Calculated properties

formula & space group & system & method & result \\
\hline
TaCrMoC3 & P3m1 & +2% biaxial strain in the (0001) plane, other dimensions held & DFT (PBEsol) & electronic DOS in a window of about ±0.2 eV centered on the Fermi energy 0.469 states/eV per atom; spin polarization near the Fermi level -3.07 %; maximum spin magnetic moment on a single atom 1.870 μ_B \\
Ag$_{2}$InSn & No. 123 & +3% biaxial strain in the (001) plane, other dimensions held & DFT (PBEsol) & electronic DOS in a window of about ±0.2 eV centered on the Fermi energy 0.362 states/eV per atom; mean Fermi velocity ⟨v$_{F}$⟩ 10.87 10⁵ m/s; average in-plane stress (σ$_{xx}$ + σ$_{yy}$)/2 (tensile > 0) 3.905 GPa \\
Zn$_{5}$Sn & No. 155 & - & DFT (PBEsol) & electronic DOS in a window of about ±0.2 eV centered on the Fermi energy 0.265 states/eV per atom \\
ordered ZrGa$_{1.5}$Al$_{1.5}$ & No. 119 & +0.8% biaxial strain in the (001) plane & DFT (PBEsol) & electronic DOS in a window of about ±0.2 eV centered on the Fermi energy 0.266 states/eV per atom; ΔE vs. the undeformed cell 1.568 meV atom⁻¹; average in-plane stress (σ$_{xx}$ + σ$_{yy}$)/2 (tensile > 0) 1.915 GPa \\